Computed values

Crystal	Case	Method	Remark	Result
rutile GeO2 (P42/mnm) with Sb on 4.17% of the Ge sites (1.5×10²¹ cm⁻³)	periodic array of neutral dopants, at the undoped r2SCAN lattice, no spin-orbit coupling	HSE06 on r2SCAN geometries	not checked against measurements	number of conduction-band electrons per donor 1; computed E_g (undoped host) 3.720 eV
cerium-doped Ga₂O₃ in the α (R-3c) phase (Ce on 6.25% of Ga sites, 2.6×10²¹ Ce atoms per cm³)	non-SOC calculation, ordered array of neutral impurities, host at its undoped r2SCAN lattice constants	TASK on r2SCAN geometries	not checked against measurements; one dopant per cell can't show mixed charge states; dopant states pin the Fermi level, so the carrier count is an estimate	number of conduction-band electrons per donor 0.04
S-doped BP (F-43m, 3.12% of P sites substituted, 1.3×10²¹ cm⁻³)	non-SOC calculation, ordered array of neutral impurities, host at its undoped r2SCAN lattice constants	HSE06 on r2SCAN geometries	not checked against measurements	number of conduction-band electrons per donor 1; computed E_g (undoped host) 1.961 eV
rhombohedral (R3m) InGaZnO₄ in which 6.25% of the Zn is replaced by Ta ([Ta] = 7.7×10²⁰ cm⁻³)	crystal with separate Ga and Zn layers, neutral dopants in a periodic supercell, undoped r2SCAN lattice parameters, C_s site symmetry, without SOC	r²SCAN	not checked against measurements	number of conduction-band electrons per donor 3
α-Ga2O3 (R-3c) with Hf on 6.25% of the Ga sites (2.6×10²¹ cm⁻³)	periodic array of neutral dopants, at the undoped r2SCAN lattice, no spin-orbit coupling	HSE06 on r2SCAN geometries	not checked against measurements	number of conduction-band electrons per donor 1; computed E_g (undoped host) 4.616 eV
C-doped BAs (F-43m, 6.25% of B sites substituted, 2.3×10²¹ cm⁻³)	non-SOC calculation, ordered array of neutral impurities, host at its undoped r2SCAN lattice constants	LAK on r2SCAN geometries	not checked against measurements	number of conduction-band electrons per donor 1
SnO2 (P42/mnm) with As on 2.08% of the Sn sites (5.7×10²⁰ cm⁻³)	periodic array of neutral dopants, at the undoped r2SCAN lattice, no spin-orbit coupling	TASK on r2SCAN geometries	not checked against measurements	number of conduction-band electrons per donor 1
C-doped BP (F-43m, 3.12% of B sites substituted, 1.3×10²¹ cm⁻³)	non-SOC calculation, ordered array of neutral impurities, host at its undoped r2SCAN lattice constants	HSE06 on r2SCAN geometries	not checked against measurements	number of conduction-band electrons per donor 1; computed E_g (undoped host) 1.963 eV